Computed values

Calculations on Nb₅Pd [Cmmm, No. 65] ((010) plane strained biaxially by +2%, remaining dimensions unchanged) with PET-OMat-S (machine-learned potential) yield a lowest optical phonon at the zone centre (negative if imaginary) of 104.5 cm⁻¹.
With r2SCAN, we obtain for ScNbCo4 [F-43m] a lattice constant a of 6.717 Å, a density of 8.187 g/cm³, a mean distance to the nearest neighbour of 2.503 Å, a shortest distance from Nb to its first shell of neighbours of 2.786 Å and a longest distance from Nb to its first shell of neighbours of 2.909 Å.